DFT results

Q: What does r²SCAN give for AgPtCu (space group P4/nmm)?
A: The crystallographic density Dx is 13.90 g/cc, the mean nearest-neighbour distance is 2.633 angstrom, the cell length a is 2.850 angstrom, the cell length c is 10.78 angstrom and the mean distance between the silver site and the 12 closest atoms is 2.867 angstrom.

Task: estimate the PET-OMAD-S (machine-learned potential) result for ScSi2 (scandium disilicide) (space group Cmcm) (remark: without LO-TO splitting).
Answer: top zone-centre optical mode 431 1/cm